Calculated properties

Q: What does r²SCAN give for trigonal Al₂Ti₆N (space group P3̄m1)?
A: The PDOS(EF) of titanium 3d orbitals per eV per atom of Ti is 0.51, the PDOS(EF) of aluminum 3p orbitals per eV per atom of Al is 0.10 and the PDOS(EF) of nitrogen 2p orbitals per eV per atom of N is 0.030.

Q: What does r²SCAN give for tetragonal TlOsSc₂ (space group P4/mmm)?
A: The PDOS(EF) of scandium 3d orbitals per eV per atom of Sc is 0.27, the PDOS(EF) of osmium 5d orbitals per eV per atom of Os is 0.18, the PDOS(EF) of thallium 6s orbitals per eV per atom of Tl is 0.038 and the PDOS(EF) of thallium 6p orbitals per eV per atom of Tl is 0.34.